Computed values

PBEsol predicts that a (010)-oriented surface of radium nitride (RaN₂) (C2/c) (t_film = 4.5 Å) has a density of states N(E) averaged over approximately EF ± 0.2 eV of 0.631 states/eV per atom.

r2SCAN+D3(BJ)+SOC gives a neutral N interstitial in ZrPd14Bi (P4/mmm) (32-atom cell, from the pure elements) (remark: doubtful: it includes the strain energy of another functional's geometry) a defect formation energy of 1.59 eV.